KBa2Bi5O12 (P1, #1)
functional: HSE06
computed band gap: 0.91 eV

Ba2Mg5Ag5 (Pmmm, #47)
functional: r2SCAN
computed band gap: 0.00 eV

monoclinic SrBiO3
functional: r2SCAN
computed band gap: 0.72 eV

KZn(NH2)2F (Cmcm, #63)
functional: HSE06
computed band gap: 3.95 eV

MgSb2Te4 (Fd-3m, #227)
functional: HSE06
computed band gap: 1.12 eV

K2SeO3 (P-3m1, #164)
functional: HSE06
computed band gap: 5.73 eV

Na2AgAs (Pnma)
functional: HSE06
computed band gap: 1.39 eV

Ta5W17Ge2 (P4mm, #99)
functional: r2SCAN
computed band gap: 0.00 eV